O vacancy near the interface of orthorhombic HfO2(100) on amorphous SiO2, interface 2, 4.5 Å deep in orthorhombic HfO2, Hf coordination 3 by HSE (remark: one site in one model; this method missed its lab check) → (+1/0) charge transition level above the VBM of amorphous SiO2 4.44 eV, trap level (+1/0) below EC of a-SiO2 3.03 eV, Fermi energy, from the orthorhombic HfO2 VBM, at which charge states 0 and -2 are equally stable 5.33 eV, (0/-2) defect level below EC of o-HfO2 0.70 eV, (0/-2) charge transition level above the VBM of amorphous SiO2 5.74 eV, trap level (0/-2) below EC of a-SiO2 1.74 eV
N vacancy close to the SiO2/GaN interface for the two polar orientations of GaN, d = 3.2 Å from interface 2 into GaN, (000-1) N-face of GaN abutting SiO2, NN: 4 Ga by HSE (remark: one site in one model; a metastable level; not converged with the cell's size; this method missed its lab check) → (+2/+1) charge transition level above the VBM of amorphous SiO2 1.86 eV, trap level (+2/+1) below EC of a-SiO2 5.61 eV
interstitial-type H defect near the boundary of non-crystalline La2O3 on non-crystalline SiO2, 5.3 Å from interface 2 in a-La2O3, bonded to 1 O for q = +1 and to 3 La for q = -1 by HSE (remark: one site in one model; a metastable level; the H stays a proton, with its electrons on the stack's own atoms; not converged with the cell's size; this method missed its lab check) → (0/-1) charge transition level above the VBM of amorphous SiO2 4.44 eV, trap level (0/-1) below EC of a-SiO2 3.04 eV